Calculated properties

cubic Ba2RhVO6 (Fm-3m, cubic) was studied in PBEsol, where its lowest Γ-point phonon frequency excluding acoustic modes (imaginary reported as negative) equals 130.7 1/cm, its κl,avg (300 K) equals 6.424 W/(m K) and its isotopically pure lattice thermal conductivity κ_pure at 300 K, averaged over x, y and z equals 6.441 W/(m K).

Within r2SCAN, rhombohedral MgCdZn2S4 (R3m, rhombohedral) (-3.6% uniaxial deformation along [11-20]) is found to have a lowest Γ-point phonon frequency excluding acoustic modes (imaginary reported as negative) of 39.47 1/cm, a one-third of the trace of the high-frequency dielectric tensor of 5.023 and a static refractive index n(0) averaged over directions of 2.241.

Within SevenNet-0 (machine-learned potential), trigonal MgCdZn4Te6 (P3m1, trigonal) is found to have a lowest Γ-point phonon frequency excluding acoustic modes (imaginary reported as negative) of 19.81 1/cm.

trigonal InAl3N2As2 (P3m1, trigonal) (at 5 GPa) was studied in PET-MAD-S 1.6 (machine-learned potential), where its lowest Γ-point phonon frequency excluding acoustic modes (imaginary reported as negative) equals 56.62 1/cm.

Within PBEsol, tetragonal Ga2CS (I-42d, tetragonal) (-3.6% equibiaxial strain in (100)) is found to have a lowest Γ-point phonon frequency excluding acoustic modes (imaginary reported as negative) of 110.3 1/cm, a one-third of the trace of the high-frequency dielectric tensor of 7.941 and a static refractive index n(0) averaged over directions of 2.818.

kotulskite (palladium monotelluride) (P6_3/mmc, hexagonal) (-0.5% equibiaxial strain in (0001)) was studied in PBEsol, where its lowest Γ-point phonon frequency excluding acoustic modes (imaginary reported as negative) equals 80.46 1/cm.

Within HSE03, monoclinic CsAgAsCl6 (C2, monoclinic) is found to have a lowest Γ-point phonon frequency excluding acoustic modes (imaginary reported as negative) of 25.10 1/cm.

tetragonal VAu (P4/nmm, tetragonal) was studied in r2SCAN (remark: doubtful), where its lowest Γ-point phonon frequency excluding acoustic modes (imaginary reported as negative) equals 102.6 1/cm.

W5Ag (Cmmm) (+2% biaxial strain in the (001) plane) was studied in r2SCAN, where its lowest Γ-point phonon frequency excluding acoustic modes (imaginary reported as negative) equals -69.91 1/cm.

Fe5Ga (Cmmm) (-1.6% biaxial strain in the (001) plane) was studied in PBEsol, where its lowest Γ-point phonon frequency excluding acoustic modes (imaginary reported as negative) equals 115.8 1/cm.

tetragonal LaNbGe (P4/nmm, tetragonal) was studied in PBEsol, where its lowest Γ-point phonon frequency excluding acoustic modes (imaginary reported as negative) equals 77.74 1/cm.

cubic AlVO4 (aluminium orthovanadate) (F-43m, cubic) was studied in PBEsol+U, where its lowest Γ-point phonon frequency excluding acoustic modes (imaginary reported as negative) equals 10.68 1/cm, its one-third of the trace of the high-frequency dielectric tensor equals 2.562, its static refractive index n(0) averaged over directions equals 1.601 and its optical birefringence (extraordinary minus ordinary) equals 0.000.

Ca3Al2Te6 (R3) was studied in r2SCAN, where its lowest Γ-point phonon frequency excluding acoustic modes (imaginary reported as negative) equals 21.74 1/cm.

hexagonal MoP (molybdenum monophosphide) (P-6m2, hexagonal) (+2.4% uniaxial deformation along [1-100]) was studied in HSE06, where its lowest Γ-point phonon frequency excluding acoustic modes (imaginary reported as negative) equals 409.9 1/cm.

Within r2SCAN, monoclinic Pb2Zn2STe3 (Pm, monoclinic) is found to have a lowest Γ-point phonon frequency excluding acoustic modes (imaginary reported as negative) of 32.28 1/cm.

Within r2SCAN, Li3Tl (Fm-3m) (+1% biaxial strain in the (111) plane, other dimensions held) is found to have a lowest Γ-point phonon frequency excluding acoustic modes (imaginary reported as negative) of 175.2 1/cm.

hexagonal HgZn2S3 (P6_3mc, hexagonal) was studied in Stillinger-Weber (force field), where its lowest Γ-point phonon frequency excluding acoustic modes (imaginary reported as negative) equals 28.92 1/cm.

tetragonal Sc3Pd2Ni (P4/mmm, tetragonal) (-2% uniaxial deformation along [110]) was studied in PBEsol, where its lowest Γ-point phonon frequency excluding acoustic modes (imaginary reported as negative) equals 75.80 1/cm.

Within PET-OMAD-S (machine-learned potential), rhombohedral Hf2Ti3Pt (R-3m, rhombohedral) is found to have a lowest Γ-point phonon frequency excluding acoustic modes (imaginary reported as negative) of 53.52 1/cm.

Within MACE-MPA-0 (machine-learned potential), orthorhombic MgCu5 (Cmmm, orthorhombic) (at the lattice parameters of MgNi5) is found to have a lowest Γ-point phonon frequency excluding acoustic modes (imaginary reported as negative) of 157.0 1/cm.

orthorhombic SnO (tin(II) oxide) (Pca2_1, orthorhombic) (at 6 GPa) was studied in r2SCAN+rVV10, where its lowest Γ-point phonon frequency excluding acoustic modes (imaginary reported as negative) equals 77.43 1/cm.

Al3InSe4 (Pm-3m) was studied in PBEsol, where its lowest Γ-point phonon frequency excluding acoustic modes (imaginary reported as negative) equals 57.16 1/cm.

orthorhombic Li2MgCdBiSb (Pmm2, orthorhombic) was studied in HSE06, where its lowest Γ-point phonon frequency excluding acoustic modes (imaginary reported as negative) equals 49.71 1/cm.

brookite (titanium(IV) oxide) (under +6.75% shear between [100] and [001]) was studied in PBEsol, where its lowest Γ-point phonon frequency excluding acoustic modes (imaginary reported as negative) equals 102.3 1/cm.

BaSrSe2O8 (R-3) was studied in r2SCAN, where its lowest Γ-point phonon frequency excluding acoustic modes (imaginary reported as negative) equals 59.61 1/cm, its one-third of the trace of the high-frequency dielectric tensor equals 2.805, its static refractive index n(0) averaged over directions equals 1.675 and its optical birefringence (extraordinary minus ordinary) equals -0.035.

Al4NP2Bi (P-4m2) was studied in PBEsol, where its lowest Γ-point phonon frequency excluding acoustic modes (imaginary reported as negative) equals 33.35 1/cm.

Within PBEsol, trigonal ordered In0.25Al0.75Sb (P3m1, trigonal) (+3% equibiaxial strain in (11-20)) is found to have a lowest Γ-point phonon frequency excluding acoustic modes (imaginary reported as negative) of 32.64 1/cm.

Within PBEsol+SOC, tetragonal RuPt (P4/mmm, tetragonal) (under +6.75% shear between [100] and [001]) is found to have a lowest Γ-point phonon frequency excluding acoustic modes (imaginary reported as negative) of 129.0 1/cm.

Within r2SCAN, tetragonal ordered Mg0.5Zn0.5Te (P-4m2, tetragonal) is found to have a lowest Γ-point phonon frequency excluding acoustic modes (imaginary reported as negative) of 44.90 1/cm.

Within PBEsol, hexagonal CsI (caesium iodide) (P6_3/mmc, hexagonal) is found to have a lowest Γ-point phonon frequency excluding acoustic modes (imaginary reported as negative) of 39.93 1/cm.

Within PET-MAD-S 1.6 (machine-learned potential), monoclinic Ga3BN2As2 (Cm, monoclinic) is found to have a lowest Γ-point phonon frequency excluding acoustic modes (imaginary reported as negative) of 101.9 1/cm.

rhombohedral Cd4ZnS3Se2 (R3m, rhombohedral) was studied in PBEsol, where its lowest Γ-point phonon frequency excluding acoustic modes (imaginary reported as negative) equals 26.03 1/cm.